{"compound": "NaS2", "space_group": "I-42d", "system": "(112) surface, ending in half a plane of Na over Na and S, from the bulk band edges", "method": "HSE06", "CBM depth below vacuum [eV]": 1.98}
{"compound": "triclinic C14H16N2O8Zn", "space_group": "P-1", "system": "(010) face, outermost layer a half layer of H, subsurface O, from the bulk band edges", "method": "r2SCAN+rVV10", "CBM depth below vacuum [eV]": 3.52}
{"compound": "monoclinic divanadium trisulfide", "space_group": "P21/m", "system": "(10-1) face, outermost layer S, subsurface S and V, from the bulk band edges", "method": "HSE06", "CBM depth below vacuum [eV]": 4.84}
{"compound": "orthorhombic BaRbPS4", "space_group": "Pnma", "system": "(100) face, outermost layer RbS2, subsurface Ba, from the bulk band edges", "method": "r2SCAN+rVV10", "CBM depth below vacuum [eV]": 2.34}
{"compound": "orthorhombic Sr2BN2Cl", "space_group": "Pnma", "system": "(100) face, outermost layer Cl, subsurface Sr, from the bulk band edges", "method": "HSE06", "CBM depth below vacuum [eV]": 0.84}
{"compound": "tetragonal SnCaO2S", "space_group": "P4mm", "system": "(100) face, outermost layer SnOS, subsurface CaO, from the bulk band edges", "method": "HSE06", "CBM depth below vacuum [eV]": 5.42}
{"compound": "half-Heusler YNiBi", "space_group": "F-43m", "system": "(100) surface, ending in Ni over YBi, from the bulk band edges", "method": "HSE06", "CBM depth below vacuum [eV]": 3.39}
{"compound": "monoclinic C4H3KN2O4", "space_group": "C2/c", "system": "(010) face, outermost layer O, subsurface H, from the bulk band edges", "method": "HSE06", "CBM depth below vacuum [eV]": 2.36}